Simulation summary

| crystal | space group | functional | result |
|---|---|---|---|
| Rb2NaNpS4 | P2/m | r2SCAN+rVV10 | electron effective mass along b 3.8 m_0; electron m* at 2° relative to the c axis 21 m_0 |
| Sr3InRhO6 | R-3c | DFT-r2SCAN | ab-plane effective electron mass 0.50 m_0; electron effective mass along c 0.39 m_0 |
| brannerite-type CuV2O6 | C2/m | DFT-r2SCAN | m_e* at 5° from a 10 m_0; electron effective mass along b 23 m_0; electron effective mass at 5° from c* 28 m_0 |
| Li4Fe2WTeO12 | P1 | r2SCAN+U | electron m* at 2° relative to the c axis 1.4 m_0; m_e* (5° from [110]) 1.9 m_0 |
| SrGeI4 | C2/m | r2SCAN+rVV10 | electron effective mass along b 0.20 m_0; m_e* at 8° from a 0.71 m_0; electron effective mass at 8° from c* 1.8 m_0 |
| Sr5Bi3F | I4/mcm | r2SCAN+rVV10 | ab-plane effective electron mass 0.14 m_0; electron effective mass along c 0.13 m_0 |
| CaAs2O6 | P-31m | DFT-r2SCAN | ab-plane effective electron mass 0.44 m_0; electron effective mass along c 0.67 m_0 |
| KVI4 | P-1 | r2SCAN+U+rVV10 | m_e* at 10° from a 4.7 m_0; conduction-band effective mass 19° off the ac-plane normal 22 m_0 |